Al4Se3S, sheet by DFT (PBEsol) (remark: doubtful) => electron effective mass m* 0.50 m_0
hexagonal TiPdGe [P-62m], -1% equibiaxial strain in (0001) by DFT (PBE) => density of states within about 0.2 eV of the Fermi energy 0.533 states/eV per atom, E_strained − E_unstrained 1.967 meV atom⁻¹, average in-plane stress (tensile positive) -1.831 GPa
orthorhombic Pt5Ni3 [Cmm2], +2% equibiaxial strain in (100) by MACE-MPA-0 (machine-learned potential) => E_strained − E_unstrained 12.11 meV atom⁻¹, average in-plane stress (tensile positive) 6.792 GPa
orthorhombic VNbN2 [Pmm2] by DFT (PBEsol) => crystal density 7.472 g cm⁻³, mean NN distance 2.114 Å, cell parameter a 2.750 Å, cell length b 2.838 Å, c 4.893 Å, average of the 6 shortest interatomic distances from the V site 2.107 Å
CdZrO3 [R3c] by AM05 => orientationally averaged effective hole mass (harmonic average) 2.244 m_0
monoclinic Ge2Bi2STe4 [Cm] by DFT (PBE) (remark: doubtful: the gap is so narrow that the bands may be inverted) => orientationally averaged effective hole mass (harmonic average) 0.329 m_0
CaCdZnSb2 [P3m1], +2% biaxial strain in the (0001) plane, other dimensions held by DFT (PBEsol) => mean NN distance 2.891 Å, distance from calcium to the closest atom in its first coordination shell 3.230 Å, longest Ca bond length in the first coordination shell 3.241 Å
tetragonal Na5PF2 [P4/mmm] by PBE+D3(BJ) => average volume per atom 20.0 Å³/atom
rhombohedral ordered Al0.2Ga0.8As [R3m] by GFN1-xTB (tight binding) => wavenumber of the lowest-lying optical phonon at the Brillouin zone centre (negative if imaginary) 35.73 cm⁻¹
tetragonal ZrTa7C8 [I4/mmm], +2.4% equibiaxial strain in (001) by DFT (PBEsol) => average volume per atom 11.6 Å³/atom
zinc-blende SnC [F-43m] by rev-vdW-DF2 => calculated band gap E_g 1.12 eV
BaPbSn2O6 [P4/mmm], -1.6% uniaxial strain along [110] by r²SCAN+rVV10 => E_strained − E_unstrained 2.945 meV atom⁻¹, uniaxial normal stress (compression negative) -4.167 GPa
tetragonal Y2S2Te [I4_1md] by revTPSS => average volume per atom 37.4 Å³/atom
orthorhombic ordered PbS0.25Se0.75 [Pmmm] by r²SCAN+rVV10 => average volume per atom 28.3 Å³/atom
CoTiSn [P63/mmc] by PET-OMat-S (machine-learned potential) => E_f -0.32 eV/atom
tetragonal RuIn3 [P4_2/mnm], +2.4% equibiaxial strain in (001) by DFT (PBEsol) => E_strained − E_unstrained 10.02 meV atom⁻¹, average in-plane stress (tensile positive) 3.202 GPa